Task: estimate the DFT-r2SCAN result for Ti2AlO (space group P63/mmc) (spin-orbit: if heavy).
Answer: ω_log (r2SCAN, with any SOC correction) 29.1 meV, intrinsic London penetration depth from r²SCAN, with any correction for spin-orbit coupling 82 nm, ξ_clean (r²SCAN, incl. spin-orbit coupling correction, if any) 200 nm, relative spread of the superconducting gap over the Fermi surface (r2SCAN, with any SOC correction) 39 % and λ⟨ω²⟩ (r2SCAN, with any SOC correction) 537 meV²

Q: What does DFT-r2SCAN give for NiPd4In5 (space group P4/mmm, No. 123)?
A: The ratio of the second-largest to the largest principal plasma energy is 1, the fraction of incident solar radiation absorbed by a flat surface is 33 %, the visible light transmittance of a film 10 nm thick is 40 %, the plasmonic quality factor −ε1/ε2 at 633 nm is 0.22, the reflectance at 633 nm is 45 % and the polarised reflectance contrast ΔR at 633 nm is 1 points.

Q: What does DFT-r2SCAN give for Sr4PbO5 (space group I4, No. 79)?
A: The crystallographic density Dx is 6.11 g/cm³, the formation energy ΔEcp relative to the most competing phases is 11 meV/atom and the cohesive energy per atom is 5.03 eV per atom.

Task: estimate the DFT-r2SCAN result for MnP-type RuP (spin-paired calculation).
Answer: mean atomic volume 13 Å^3/atom

Task: estimate the r2SCANh result for ordered ZnTe0.5S0.5 (space group I-42d, No. 122).
Answer: computed energy gap 2.6 eV
In experiments on ZnTe0.5S0.5 (alloy), the band gap is 2.36 eV.

Task: estimate the DFT-r2SCAN result for β-BaB4O7.
Answer: formation energy from the elements -2.8 eV per atom

Task: estimate the r2SCAN+rVV10 result for Sr3La2Ge2S4 (space group R-3m, No. 166).
Answer: total magnetic moment per atom 0.0 μB/atom

Task: estimate the DFT-r2SCAN result for NaLaCo4P4 (space group P4/mmm) (remark: the magnetic order is undecided).
Answer: total magnetic moment per atom 0.2 μB/atom